First-principles data

With r²SCAN+rVV10, we obtain for EuYb$_2$SbBr$_3$ in P4/mmm an absorptive part of the interband relative permittivity at 0.5 eV of 10, an absorptive part of the interband relative permittivity at 0.75 eV of 6.2, an absorptive part of the interband relative permittivity at 1 eV of 3.8, an absorptive part of the interband relative permittivity at 1.25 eV of 2.6, an absorptive part of the interband relative permittivity at 1.5 eV of 2.0 and an absorptive part of the interband relative permittivity at 2 eV of 2.4. Calculations on Ca2Si in P63/mmc with r2SCAN yield a density of states at the Fermi level of 0.064 per eV per atom. With r2SCAN, we obtain for Cu6AuSn in P-6m2 a Cu 3d partial density of states at the Fermi level per eV per Cu atom of 0.099, an Au 5d partial density of states at the Fermi level per eV per Au atom of 0.081, a Sn 5s partial density of states at the Fermi level per eV per Sn atom of 0.073 and a Sn 5p partial density of states at the Fermi level per eV per Sn atom of 0.46. Calculations on lead manganese rhenium oxide (Pb$_2$MnReO$_6$) in I4mm with r²SCAN+U yield a Curie–Weiss θ of -56 K.